DFT results

| Crystal | Symmetry | System | Method | Result |
|---|---|---|---|---|
| hexagonal Zr₃Nb₂MoN₆ | P6̄m2, no. 187 | N-site O (site 2 of 3), 16.7% O-doped | HSE06 | density of states within about 0.4 eV of the Fermi level 0.265 states/eV per atom |
| cubic Co₂₀Al₃B₆ | Fm3̄m, no. 225 | B-site Se, site fraction 1/6 | PBEsol | density of states within about 0.4 eV of the Fermi level 1.087 states/eV per atom; spin polarisation near the Fermi level -39.45 %; largest spin moment on one atom 1.215 μB |